First-principles data

r²SCAN predicts that FePd3B [Pm-3m] has a mean atomic volume of 14 Å^3/atom.
r²SCAN gives Ni6Pd8In [Cmmm] a ρ of 10.79 g/cm3, a signed distance to the hull of all other phases (positive above) of 48 meV/atom, an energy of cohesion of 4.31 eV/atom and a density of states at the Fermi energy of 0.93 per eV per atom.
r²SCAN gives ScGeNbO6 [C2/c] a formation energy of -2.5 eV/atom.
Experimentally, YCuO2 (phase not stated) has an optical gap of 3.5 eV. HSE06 gives 3R-YCuO2 a calculated band gap of 3.9 eV.
r²SCAN predicts that Ti8Si [P-3m1] (remark: the magnetic order is undecided) has a largest atomic magnetic moment of 0.60 μ_B, a magnetization of 0.00 T and an absolute spin polarisation at the Fermi level of 0.00 %.
r²SCAN predicts that CaSc2GaZrN5 [P3m1] has a formation energy of -1.6 eV/atom.
r²SCAN predicts that Mo2CoNiPt3 [P21/m] has a ρ of 15.21 g/cm3, a signed distance to the hull of all other phases (positive above) of 42 meV/atom, an energy of cohesion of 5.61 eV/atom and a density of states at the Fermi energy of 0.60 per eV per atom.
r²SCAN predicts that HfZr2C [Cm] (remark: the magnetic order is undecided) has a magnetization M of 0.0 μB per atom.
r²SCAN gives Zr3CoZn [Cmc21] (remark: the magnetic order is undecided) a magnetization M of 0.0 μB per atom.
r²SCAN gives Y2PtAl [Amm2] a mean atomic volume of 23 Å^3/atom.
r²SCAN predicts that La2O3 [R-3c] has a magnetization M of 0.0 μB per atom.
When AlAs (F-43m) is measured, the formation enthalpy is -27.8 kcal/mol (298 K). r²SCAN+rVV10 predicts that wurtzite AlAs (no spin) has a formation energy of -0.6 eV/atom.
PBEsol+Gutzwiller gives Ti6Al2N [I4/mmm] (bands: pbesol) a mass enhancement in the Gutzwiller approximation of 1.10, a Sommerfeld coefficient γ per formula unit in the Gutzwiller approximation of 27.1 mJ/(mol K²) and a r.m.s. on-site magnetic moment per Cartesian component at the largest-moment site (Gutzwiller method) of 1.58 μ_B.
r²SCAN+rVV10 predicts that LaSbSe [Pnma] has a formation energy of -1.6 eV/atom.
r²SCAN gives Hg3BeS4 [Pmn21] a formation energy of -0.4 eV/atom.
r²SCAN predicts that BaCo2C2 [P4/mbm] has a formation energy of 0.2 eV/atom.
HSEsol gives Cs4AgSb2Cl12 [P4/mmm] a mean atomic volume of 30 Å^3/atom.
r²SCAN gives Mg3GeO5 [C2/m] a formation energy of -2.6 eV/atom.
r²SCAN gives Sc2Rh [I4/mcm] a formation energy of -0.7 eV/atom.
Experimentally, BiCuSe2 (phase not stated) has a formation enthalpy of -105.9 kJ/mol (298 K, EMF). the RPA on formation and cohesion (on r²SCAN's orbitals) gives BiCuSe2 [P3m1] a RPA formation energy of -0.32 eV/atom and an E_coh (RPA) of 2.95 eV/atom.
r²SCAN gives Cu29MgO24(AsO4)4 [P-1] a formation energy of -0.9 eV/atom.
r²SCAN+rVV10 gives NiMo3Te4 [P-1] a K0 of 59 GPa.
r²SCAN predicts that InTi2S4 [Fd-3m] has a ρ of 3.90 g/cm3, a signed distance to the hull of all other phases (positive above) of 71 meV/atom, an energy of cohesion of 4.67 eV/atom and a density of states at the Fermi energy of 0.09 per eV per atom.
r²SCAN predicts that PtAuZnGa3 [P4/nmm] has a ρ of 10.30 g/cm3, a signed distance to the hull of all other phases (positive above) of 8 meV/atom, an energy of cohesion of 3.58 eV/atom and a density of states at the Fermi energy of 0.33 per eV per atom.